Simulation summary

RuAl (Pm-3m), dissolved Ti, rich limits set by the pure elements or spontaneous vacancies, ignoring other compounds by PBEsol on r2SCAN geometries (remark: the same calculation in r2SCAN missed its lab check; this route is in doubt) → activation energy for Ru-vacancy-mediated diffusion at equilibrium under Ru-rich conditions, referenced to the most stable site 5.80 eV, equilibrium activation energy Q for diffusion via Al vacancies in the Ru-rich limit, measured from its lowest-energy site 5.94 eV, equilibrium activation energy Q for diffusion via Ru vacancies in the Al-rich limit, measured from its lowest-energy site 2.58 eV, activation energy for Al-vacancy-mediated diffusion at equilibrium under Al-rich conditions, referenced to the most stable site 7.73 eV